Computed values

According to r²SCAN+rVV10 and r²SCAN, Cd3SeS2 in Fdd2, #43 has a strongest infrared line wavenumber of 247 cm⁻¹, an integrated IR intensity (strongest peak) of 286 km/mol, a summed IR intensity ΣI_IR of 1483 km/mol and an ωLO,max of 297 cm⁻¹.
At the DFT (r2SCAN) level, CaLaON in P4/mmm, #123 shows a strongest infrared line wavenumber of 88 cm⁻¹, an integrated IR intensity (strongest peak) of 3519 km/mol, a summed IR intensity ΣI_IR of 6155 km/mol and an ωLO,max of 528 cm⁻¹.
At the DFT (r2SCAN) level, iron ruthenium telluride (FeRuTe4) in P2/m, #10 shows a strongest infrared line wavenumber of 261 cm⁻¹, an integrated IR intensity (strongest peak) of 778 km/mol, a summed IR intensity ΣI_IR of 2668 km/mol and an ωLO,max of 293 cm⁻¹.
At the DFT (r2SCAN) level, LaMg2TaN4 in Pmn21 shows a strongest infrared line wavenumber of 659 cm⁻¹, an integrated IR intensity (strongest peak) of 2253 km/mol, a summed IR intensity ΣI_IR of 9213 km/mol and an ωLO,max of 844 cm⁻¹.